Calculated properties

Within r²SCAN+rVV10, an adsorbed Cu 4-mer on clean rutile-type TiO2(110) (best structure from the search, no reaction with the substrate) (remark: this method missed its lab check; depends on the slab's thickness) is found to have a cluster binding energy per atom vs. separated adatoms on the surface (positive = bound) of 0.58 eV, an E_(N−1) + E_1 − E_N (adsorbed clusters and isolated adatom) of 0.75 eV, an energy per atom above the bulk-metal reference of 1.45 eV, a cluster binding energy per atom with respect to atoms in vacuum (> 0 if bound) of 2.69 eV and an E_2 + E_2 − E_N (adsorbed clusters, N the total number of atoms) of 0.49 eV.